Nb-Mo-Co-Al compound NbMoCo<sub>5</sub>Al (Amm2, No. 38)
functional: GGA-PBEsol
volume: 11.8 Å³ per atom

spinel MgGa<sub>2</sub>O<sub>4</sub> (Fd-3m, No. 227)
functional: r²SCAN
volume: 10.4 Å³ per atom

strontium manganese palladium arsenide SrMnPdAs<sub>2</sub> (I-4m2, No. 119)
functional: r²SCAN
volume: 20.7 Å³ per atom

Sc2SiGeO7 (P21)
functional: r²SCAN
volume: 11.9 Å³ per atom

ZrNbFe2As2 (Pmn21)
functional: r²SCAN
volume: 14.4 Å³ per atom

cobalt gallium germanide Co<sub>2</sub>GaGe<sub>2</sub> (P-3m1, No. 164)
functional: r²SCAN
volume: 13.4 Å³ per atom

CaRu<sub>2</sub>SO<sub>5</sub> (Cm, No. 8)
functional: GGA-PBEsol
volume: 13.4 Å³ per atom

ScIn3GaN5 (Imm2)
functional: r²SCAN
volume: 14.5 Å³ per atom

Cd<sub>4</sub>SSe<sub>3</sub> (Amm2, No. 38)
functional: SCAN+rVV10
volume: 27.5 Å³ per atom

yttrium silver titanium sulfide YAgTiS<sub>4</sub> (Imma, No. 74)
functional: PET-OMat-S (machine-learned potential)
volume: 22.3 Å³ per atom

Rh-Zn-Ga compound RhZn<sub>2</sub>Ga (P6<sub>3</sub>/mmc, No. 194)
functional: GGA-PBEsol
volume: 14.9 Å³ per atom

Pd2MgAl (P4/mmm)
functional: LAK
volume: 15.5 Å³ per atom

niobium vanadium molybdenum boride NbVMo<sub>2</sub>B<sub>4</sub> (Amm2, No. 38)
functional: MACE-MPA-0 (machine-learned potential)
volume: 10.4 Å³ per atom

Zn<sub>2</sub>Si<sub>2</sub>P<sub>3</sub>Sb (C2, No. 5)
functional: GGA-PBEsol
volume: 20.5 Å³ per atom

hafnium tantalum telluride HfTaTe (P4/nmm, No. 129)
functional: rVV10
volume: 23.7 Å³ per atom

La<sub>2</sub>TaN<sub>3</sub>O (Immm, No. 71)
functional: r²SCAN
volume: 14.9 Å³ per atom